DFT results

Formula	Case	Functional	Remark	Result
Si,Ti-codoped polar orthorhombic HfO$_2$ (Pca2₁) with 6.25% Si and 6.25% Ti on the cation sites	no applied stress, one quasirandom Hf$_{28}$Si$_2$Ti$_2$O$_{64}$ supercell, single-domain homogeneous reversal, Pbcm-mediated, O crossing from one side of the cation planes to the other	HSE06 on r²SCAN+rVV10 geometries	not checked against measurements; the polar phase is strongly distorted	ferroelectric switching energy barrier 195.7 meV per formula unit
polar orthorhombic (Pca21) HfO2 with La on 3.12% of the cation sites and P on 3.12% of the cation sites	stress-free, one quasi-random Hf30LaPO64 cell, uniform polarization reversal with oxygen crossing the cation planes, through Pbcm	r²SCAN+rVV10	not checked against measurements	ferroelectric switching energy barrier 171.4 meV per formula unit; reaction energy of polarization switching, E$_{final}$ − E$_{initial}$, without dopant rearrangement 7.8 meV per formula unit; P$_s$ = ΔP/2 along the c axis 73.5 μC/cm²
Er-substituted polar orthorhombic HfO$_2$ with Er on 6.25% of cation sites and 1.56% of the O sites vacant to compensate it	+2% biaxially strained (001) film, disorder represented by a single Hf$_{30}$Er$_2$O$_{63}$ SQS, concerted polarization flip via Pbcm as the oxygens pass between cations from one side of their plane to the other	GGA-PBEsol	not checked against measurements	ferroelectric switching energy barrier 168.5 meV per formula unit; reaction energy of polarization switching, E$_{final}$ − E$_{initial}$, without dopant rearrangement 3.4 meV per formula unit; P$_s$ = ΔP/2 along the c axis 69.2 μC/cm²
polar orthorhombic (Pca21) Hf0.5Zr0.5O2 with Ba on 6.25% of the cation sites and compensating vacancies on 3.12% of the O sites	(001) film at -2% biaxial strain, one quasi-random Hf15Zr15Ba2O62 cell, uniform polarization reversal with oxygen crossing the cation planes, through Pbcm	GGA-PBEsol	not checked against measurements	ferroelectric switching energy barrier 114.6 meV per formula unit; reaction energy of polarization switching, E$_{final}$ − E$_{initial}$, without dopant rearrangement -0.4 meV per formula unit; P$_s$ = ΔP/2 along the c axis 58.6 μC/cm²